Calculated properties

When an In atom (bonded to 6 O at 2.08 to 2.27 Å) in amorphous In-Ga-Zn oxide (In:Ga:Zn = 1:1:2) (defect-free, quenched sample 1) is calculated with LAK on r²SCAN geometries (remark: such values missed their lab check, which had only other elements; a learned potential made the glass), the nuclear quadrupole interaction constant C_Q(¹¹⁵In) is -181 MHz.
We ran LAK on r²SCAN geometries on an O atom (bonded to 2 Ga and 1 Zn; 3.02 Å from the defect) at an O vacancy holding two H (charge 0; as two H on metals; the missing O was bonded to 2 Ga and 1 Zn; nearest metals Ga at 1.7 Å, Ga at 1.9 Å, Zn at 3.4 Å, In at 3.9 Å and Ga at 4.1 Å) in low-density amorphous InGaZnO4 (5.24 g/cm³) (remark: such values missed their lab check; a learned potential made the glass) and found that its oxygen-17 quadrupolar coupling C_Q is 4.64 MHz.
When gaseous GaCl(OMe) (name: chloro(methoxo)gallium) is calculated with ωB97M-V//ωB97X-D3(BJ) (remark: not checked against measurements), the vertical IP is 8.87 eV, the adiabatic ionisation energy is 7.77 eV, the vertical electron affinity is 2.03 eV, the EA (adiabatic) is 2.74 eV and the anion vertical electron detachment energy (VEDE) is 3.34 eV.
When the aqueous oxidation of the Si-Si bond of Si(SiH3)(CH3)(OH)-SiH3 (a cluster model of silicon with carbon) by H2O2 (3 further explicit waters, etchant at 1 mol/L, multistep oxidation) is calculated with PBE0-D3(BJ)/SMD//B3LYP-D4 (remark: this method missed its lab check; the change with temperature is unreliable), the base-10 logarithm of the per-bond Eyring rate in s⁻¹ at 80 °C and an etchant concentration of 1 mol L⁻¹ is -4.6.
We ran ωB97X-D3(BJ) on gaseous GaCl(AsH3)⁻ (doublet, anion of: (arsine)chlorogallium) and found that its Ga–Cl separation is 2.455 Å, its Ga–As separation is 3.079 Å and its angle As-Ga-Cl is 70 °.
We ran r²SCAN on a Si dangling bond (Si₂Ge back-bonds) near the interface of HfO2/SiO2 with Si0.5Ge0.5(001) strained to the Si lattice (depth 0.6 Å in Si0.5Ge0.5, interface 4 = lower (001) Si0.5Ge0.5 face meeting SiO2) (remark: one site in one model; shallow levels aren't counted) and found that its stable charge state at the VBM of Si0.5Ge0.5 is 0.00 e and its stable charge state at the CBM of Si0.5Ge0.5 is -1 e.
We ran ωB97M-V//ωB97X-D3(BJ) on the gas-phase dissociation SeCl(NHMe) → SeCl + NHMe (remark: not checked against measurements) and found that its bond dissociation energy at 0 K is 2.46 eV.
We ran DD-PBE0 on r²SCAN+rVV10 geometries on GdScO3 [#62] (remark: 4f levels left out) and found that its computed band gap E_g is 6.63 eV.